Computed values

| Formula | System | Theory | Remark | O 1s BE (vs. E_vac of the adsorbate-free surface, one-point calibration to experiment) [eV] | EB(O 1s) − EB(substrate O 1s) [eV] | Initial-state component of the O 1s binding energy shift with respect to the substrate line [eV] | Screening component of the substrate-referenced oxygen 1s binding-energy shift [eV] |
|---|---|---|---|---|---|---|---|
| low-cristobalite SiO2 (101) facet terminated by single silanols at 4.9/nm² | O atom (in C2HO3Ru; bonded to H and Ru; accepting an H bond from O) of the adsorbed product of the step O-Ru(C5H5)(CO)2* + H2O → O-Ru(OH)(CO)2* + CpH (earlier: RuCpEt(CO)2 binds at O-H and loses Et as C2H6), adsorption density 0.61 nm⁻² | r2SCAN ΔSCF on r2SCAN+rVV10 geometries | its lab check passed, but had no case like this; the product may have lower forms | 537.72 | -0.25 | 0.21 | -0.46 |